Calculated properties

We ran DFT-r2SCAN on AgRuO3 (R-3c) and found that its mass density is 6.71 g/cm3, its E_compound − E_competing phases is -24 meV/atom and its energy of cohesion is 4.34 eV atom⁻¹.